[optB88-vdW] LiScZn4Ge4 (#99): computed band-gap energy = 0.0 eV
[revTPSS] ordered ZnTe0.75Se0.25 (#221): computed band-gap energy = 0.0 eV
[PBEsol] Mg2ZnO3 (#164), biaxially strained by -0.8% in the (0001) plane: computed band-gap energy = 3.1 eV
[PBE0@PBE] AgMgBO3 (#194): computed band-gap energy = 3.1 eV
[PBE0@PBE] La2LuAlO6 (#12), -1.2% [010] uniaxial strain: computed band-gap energy = 6.7 eV
[r2SCAN] PbMg5S3Se3 (#8), at 8 GPa: computed band-gap energy = 2.0 eV
[r2SCAN] FeAs2 (Pnnm): computed band-gap energy = 0.5 eV [experiment: band gap 0.22 eV (marcasite/loellingite type, thermal gap, from slope Eg/2kT, intrinsic above 170 K, resistivity vs temperature)]
[HSE06@PBE] Cd2HgTe3 (#119), biaxially strained by -2.4% in the (001) plane (remark: doubtful: the k-mesh, or the interpolation on it, may be too coarse): computed band-gap energy = 0.9 eV
[PBEsol] AgWO3 (Pm-3m): computed band-gap energy = 0.0 eV
[HSE06@PBE] Ca5Ga2As6 (#55): computed band-gap energy = 0.7 eV
[HSE06] H4CoO2BrCl (Cm), spins alternating (010) planes: computed band-gap energy = 4.2 eV
[LDA] Cd3B2Pb3C2 (#187), in the Cd3B2Ge3C2 lattice: computed band-gap energy = 0.0 eV
[LAK] Si2GeO6 (#5), biaxially strained by +0.75% in the (001) plane: computed band-gap energy = 5.3 eV
[HSE06@PBE] ordered Cd0.5Zn0.5F2 (#65): computed band-gap energy = 5.3 eV
[GW (G0W0 from PBE)] InAlPAs (P3m1), +3% uniaxial strain along [11-20]: computed band-gap energy = 1.0 eV
[HSE06@PBE] rock-salt magnesium oxide: computed band-gap energy = 6.5 eV [experiment: band gap 7.7 eV (approximate)]
[PBEsol] AgCuPdSn (#6), biaxially strained by +2.4% in the (100) plane: computed band-gap energy = 0.0 eV
[PBEsol] ordered Rb0.5Li0.5F (#15), +1.6% [100] uniaxial strain: computed band-gap energy = 6.3 eV
[HSE06] InGaPAs (#156), biaxially strained by -1.2% in the (0001) plane: computed band-gap energy = 0.7 eV
[PW91] Cs2CuF6 (#225): computed band-gap energy = 0.0 eV
[r²SCAN+SOC] Ba2ZrNbO6 (P4/mmm): computed band-gap energy = 0.0 eV
[HSE06@PBE] InAl3PAs3 (#6): computed band-gap energy = 1.7 eV
[HSE06@PBE] Ga3B3N5As (#8), +2.4% [100] uniaxial strain: computed band-gap energy = 1.4 eV
[HSE06] rutile iron(II) fluoride: computed band-gap energy = 3.6 eV